First-principles data

Calculations on In₃Ni₂Co (P4/mmm, #123) with LDA (remark: doubtful: it includes the strain energy of another functional's geometry) yield an energy of formation of -0.06 eV/atom.
With HSE06, we obtain for Ti₂SiPTe₂ (P4̄m2, #115) (remark: doubtful: it includes the strain energy of another functional's geometry) an energy of formation of -0.81 eV/atom.
Calculations on SnZrS₂Te₂ (P3̄m1, #164) with LDA (remark: doubtful: it includes the strain energy of another functional's geometry) yield an energy of formation of -0.67 eV/atom.
With vdW-DF2, we obtain for HfIr6Sn (P4/mmm) (remark: doubtful: it includes the strain energy of another functional's geometry) an energy of formation of -0.17 eV/atom.
With r²SCAN, we obtain for GaAlSc₆O (P4₂/mmc, #131) an energy of formation of -1.02 eV/atom.
With vdW-DF2, we obtain for Sc₂Sr₂O₅ (P4/mmm, #123) an energy of formation of -3.61 eV/atom.
Calculations on HfAg₂Rb₂S₄ (C222, #21) with MACE-MPA-0 (machine-learned potential) yield an energy of formation of -1.04 eV/atom.
With r²SCAN, we obtain for NbAg₂LiSe₄ (P4̄2m, #111) an energy of formation of -0.73 eV/atom.
Calculations on Al2TaC2 (Immm) with r2SCAN+SOC yield an energy of formation of 0.00 eV/atom.
Calculations on FeCu4S5 (I-4) with HSE06 (remark: doubtful: it includes the strain energy of another functional's geometry) yield an energy of formation of -0.26 eV/atom.
Calculations on TaV₂MgO₆ (R3, #146) with r2SCAN-L (remark: doubtful: it includes the strain energy of another functional's geometry) yield an energy of formation of -2.71 eV/atom.
Calculations on Tl₅Hf₄Sc (P4/mmm, #123) with TM (remark: doubtful: it includes the strain energy of another functional's geometry) yield an energy of formation of -0.04 eV/atom.
Calculations on Cd₂Ba₂Sb₂O (I4/mmm, #139) with PBEsol yield an energy of formation of -0.97 eV/atom.
With LDA, we obtain for PtCoLaSi₂ (P4/nmm, #129) (remark: doubtful: it includes the strain energy of another functional's geometry) an energy of formation of -0.95 eV/atom.
With PBEsol, we obtain for Zr3Ti3C2N4 (Pmm2) an energy of formation of -1.59 eV/atom.
When Ag0.5Au0.5 (alloy, Fm-3m) is measured, the formation enthalpy is -0.95 kcal/mol (solid solution). Calculations on AuAg (P21/m) with r²SCAN (remark: doubtful: it includes the strain energy of another functional's geometry) yield an energy of formation of -0.06 eV/atom.
Calculations on InBiO₃ (Pcca, #54) with r²SCAN yield an energy of formation of -1.53 eV/atom.
With optB88-vdW, we obtain for Al₈AgNi₆Ir (Cmmm, #65) (remark: doubtful: it includes the strain energy of another functional's geometry) an energy of formation of -0.60 eV/atom.
With HSE06, we obtain for CrTiP (P6̄2m, #189) (remark: doubtful: it includes the strain energy of another functional's geometry) an energy of formation of -0.75 eV/atom.
With r²SCAN, we obtain for Hf4AlC2Te (P-6m2) an energy of formation of -0.86 eV/atom.
Calculations on In₂BaO₄ (R3̄m, #166) with LDA yield an energy of formation of -2.15 eV/atom.
Calculations on TaHfS₃Te (P3m1, #156) with r²SCAN (remark: doubtful: it includes the strain energy of another functional's geometry) yield an energy of formation of -1.21 eV/atom.
With rVV10, we obtain for TiMnSe4 (C2/m) an energy of formation of -0.74 eV/atom.
With rVV10, we obtain for C₁₀H₁₀AgN₂S₈ (P1̄, #2) an energy of formation of -0.02 eV/atom.
With BEEF-vdW, we obtain for Hg₄PbCdSe₂Te₄ (C2, #5) (remark: doubtful: it includes the strain energy of another functional's geometry) an energy of formation of -0.13 eV/atom.
Calculations on ScAgSeS (R3m, #160) with HSE06 yield an energy of formation of -1.33 eV/atom.
Calculations on Co₇Ni₂ (Immm, #71) with PET-OMat-S (machine-learned potential) yield an energy of formation of 0.01 eV/atom.
Calculations on Ir₆NbHf (Fm3̄m, #225) with PBEsol yield an energy of formation of -0.73 eV/atom.
Calculations on V₂PtGe₄ (R3̄m, #166) with MACE-MPA-0 (machine-learned potential) yield an energy of formation of -0.15 eV/atom.
With HSE06, we obtain for Pb3MgS4 (Pmn21) an energy of formation of -0.73 eV/atom.
With optB88-vdW, we obtain for NbRu2Pt (P4/mmm) (remark: doubtful: it includes the strain energy of another functional's geometry) an energy of formation of -0.40 eV/atom.
With r²SCAN, we obtain for ordered Sb₂Se₀.₅S₀.₅ (P3̄m1, #164) (remark: doubtful: it includes the strain energy of another functional's geometry) an energy of formation of -0.08 eV/atom.